DFT results

When an O atom (of a hydroxyl; neighbours Ga at 2.02 Å (which has 5 O), Zn at 2.02 Å (5 O), Ga at 2.08 Å (5 O); H at 0.970 Å; 0.97 Å from the defect) at interstitial H (charge +1; as a hydroxyl; nearest metals Ga at 2.4 Å, Ga at 2.7 Å, Zn at 2.7 Å, Ga at 2.8 Å and Ga at 3.2 Å) in InGaZnO4 (amorphous) (1 eV broadening, energy scale calibrated to ZnO's measured peak) is calculated with r2SCAN with a full core hole (remark: not checked against measurements; a learned potential made the glass; includes a lasting rearrangement of the glass), the peak cross-section of the O K-edge absorption (1st of 2 peaks) is 1.52 Mb and the peak cross-section of the O K-edge absorption (2nd of 2 peaks) is 0.77 Mb.